Simulation summary

1. orthorhombic V₂InSn₂ [Cmce, No. 64]: r2SCAN density of states at the Fermi energy including spin-orbit interaction 0.41 per eV per atom
2. Ag2MgAsS4 [I-4]: r2SCAN arsenic site moment 0.08 μB, sulfur site moment 0.11 μB
3. monoclinic Rb₅AuH₄ [C2/m, No. 12]: r2SCAN+rVV10 shifted to the HSE06 gap threshold energy for direct absorption of 1 per micrometer 3.19 eV, calculated onset–gap separation (E_onset − E_gap) 0.00 eV, threshold energy for direct absorption of 10 per micrometer 3.41 eV, coefficient of direct absorption for 589 nm light 0.00 per μm, ideal solar cell efficiency η (thickness L = 0.5 μm, direct absorption) 2.8 %
4. orthorhombic Cu₃Te₂S [Cmcm, No. 63]: r2SCAN DOS(EF) 0.32 per eV per atom
5. tetragonal EuOsRhSi₂ [I4̄m2, No. 119]: r2SCAN ε1 at 633 nm 4.4, imaginary relative permittivity (2nk) at 633 nm 15
6. Fe2Rh6Ir [C2/m]: r2SCAN (remark: metallic, and in good metals electrons carry most of the heat) ratio of bulk modulus to shear modulus 2.20, longitudinal elastic wave velocity (vl) 5.67 km/s, sound velocity vT (shear mode) 3.02 km/s, mean sound velocity vm 3.37 km/s, Debye temp. 421 K, κ_min 1.1 W/m·K
7. monoclinic HgH₂S [C2/m, No. 12]: r2SCAN+rVV10 intralayer electron effective mass 0.21 m₀, density of states effective mass for electrons 0.48 m₀, effective density of states for electrons at T = 300 K 8.3e+18 per cm³, energy difference between the first and second conduction bands 0.60 eV, effective mass of a hole (m*h) 0.93 m₀, intralayer hole effective mass 0.88 m₀
8. monoclinic Sc₄NSe₂S [P2/m, No. 10]: r2SCAN number of 3d electrons per scandium atom in filled states 1.7, centroid of the occupied Sc 3d PDOS (EF = 0) -3.17 eV, number of 2p electrons per nitrogen atom in filled states 4.3, centroid of the occupied N 2p PDOS (EF = 0) -4.38 eV, number of 4p electrons per selenium atom in filled states 4.8, centroid of the occupied Se 4p PDOS (EF = 0) -4.53 eV
9. tetragonal Li₃RuH₇ [P4₂/mnm, No. 136]: r2SCAN formation energy per atom -0.4 eV/atom
10. Ni2Mn3Ti(PO4)6 [P1]: r2SCAN+U ratio of bulk modulus to shear modulus 2.67, longitudinal elastic wave velocity (vl) 7.77 km/s, sound velocity vT (shear mode) 3.89 km/s, mean sound velocity vm 4.36 km/s, Debye temp. 570 K, κ_min 1.7 W/m·K
11. hexagonal LaAgSn [P6₃mc, No. 186]: r2SCAN elastic tensor component C11 130 GPa, elastic tensor component C12 55.4 GPa, elastic tensor component C13 44.6 GPa, elastic tensor component C33 74.3 GPa, elastic tensor component C44 45.2 GPa
12. tetragonal Zr₄PdZn [I422, No. 97]: r2SCAN average Bader charge of Zr 0.72 e, average Bader charge of Pd -1.68 e, average Bader charge of Zn -1.21 e